Calculated properties

When Ba4Pb2HfO8 (I4/mmm) is calculated with SevenNet-0 (machine-learned potential) (remark: doubtful: the cell and its end members may not have kept one structure), the energy relative to the composition-weighted average of Ba6HfO8 and Pb6HfO8 in their Fm-3m forms is -11.07 meV atom⁻¹.
When BaHfO8Pb5 (Immm, orthorhombic) is calculated with SevenNet-0 (machine-learned potential) (remark: doubtful: the cell and its end members may not have kept one structure), the energy relative to the composition-weighted average of Ba6HfO8 and Pb6HfO8 in their Fm-3m forms is -2.768 meV atom⁻¹.
We ran GGA-PBEsol on Ba2HfO8Pb4 (I4/mmm, tetragonal) (remark: doubtful: the cell and its end members may not have kept one structure) and found that its energy relative to the composition-weighted average of Ba6HfO8 and Pb6HfO8 in their Fm-3m forms is -17.90 meV atom⁻¹.